Calculated properties

Task: estimate the MS0 result for a (0001) slab of niobium selenide (Nb3Se4) (P6_3/m) (5.1 Å film).
Answer: work function 4.35 eV

Task: estimate the DFT-r2SCAN result for La-site Y (next to 4 Ag and 8 Si) in lanthanum silver silicide (La2AgSi3) (Fmmm) (1 in 8).
Answer: lattice parameter a 8.385 Å, lattice parameter b 8.821 Å, lattice constant c 14.47 Å, mean distance between the dopant and its 12 nearest neighbours 3.254 Å and lattice volume change on a per-atom basis -1.476 %

Q: What does DFT-PBEsol give for MgAl2GeN4 (Amm2)?
A: The photon energy at which the absorption coefficient reaches 10 μm⁻¹ is 3.906 eV, the reflectance at 589 nm is 17.04 %, the n(589 nm) is 2.404, the optical constant k at λ = 589 nm is 0.068, the n(193 nm) is 2.744 and the optical constant k at λ = 193 nm is 1.325.

Q: What does DFT-r2SCAN give for a (11-20) slab of Li2Ba2SbBi (P-6m2) (4.9 Å film)?
A: The surface energy γ is 0.55 J m⁻².

Task: estimate the HSE06+D3(BJ) result for Bi6S11I (P1) (middle pair) (remark: doubtful: it includes the strain energy of another functional's geometry).
Answer: binding energy E_b of the defect pair (negative for attraction) -1.085 eV

Q: What does PET-OMat-S (machine-learned potential) give for a (110) slab of Mn-Fe-Co compound MnFe3Co (Imm2) (7.9 Å film)?
A: The surface energy γ is 2.29 J m⁻².

Q: What does PBEsol+DMFT give for the W-Cr compound W2Cr (I4/mmm)?
A: The maximum long-time d-shell magnetic moment in the paramagnetic phase is 0.089 Bohr magnetons, the max. d-shell μ_inst is 1.840 Bohr magnetons and the mass enhancement m*/m is 1.091.

Q: What does DFT (LDA) give for a (100) slab of ordered CdS0.4Se0.6 (I-4m2) (8.5 Å film) (remark: doubtful: it includes the strain energy of another functional's geometry)?
A: The surface energy γ is 0.44 J m⁻².

Q: What does DFT-HSE06 give for Nb-site Pb in magnesium zirconium niobium nitride (Mg4ZrNb3N8) (R-3m) (1 in 6)?
A: The near-Fermi-level density of states (DOS, window half-width ≈ 0.4 eV) is 0.203 states/eV per atom.

Q: What does DFT-r2SCAN give for a (110) slab of Cr-Ir compound CrIr5 (Amm2) (5.7 Å film) (remark: doubtful)?
A: The magnetic moment per atom is 0.22 Bohr magnetons per atom.

Task: estimate the DFT-r2SCAN result for a (110) slab of W-Mo compound W4Mo5 (I4/mmm) (20.0 Å film).
Answer: surface energy γ 3.19 J m⁻²

Task: estimate the DFT-HSE06 result for Ta-site Mn in Ta-Nb-W-Mo compound TaNbWMo (Cmm2) (1 in 9) (remark: doubtful).
Answer: ΔE_sub 1.89 eV

Q: What does DFT-r2SCAN give for Zr substituting for Ti in TiV2N (P4/nmm) (1 in 8)?
A: The near-Fermi-level density of states (DOS, window half-width ≈ 0.4 eV) is 0.768 states/eV per atom.

Q: What does DFT-HSE06 give for Ag2PdO2 (Immm)?
A: The theoretical lowest direct band-gap energy E_dir is 2.261 eV.

Task: estimate the DFT (LDA) result for a (110) slab of Co-Zn compound Co3Zn (P4/mmm) (7.1 Å film) (remark: doubtful: it includes the strain energy of another functional's geometry).
Answer: surface energy γ 2.63 J m⁻²

Task: estimate the DFT-HSE06 result for S-site As in Zn4SSe2Te (R3m) (1 in 4).
Answer: theoretical max. energy gap near E_F 1.841 eV and theoretical occupied-unoccupied gap 0.000 eV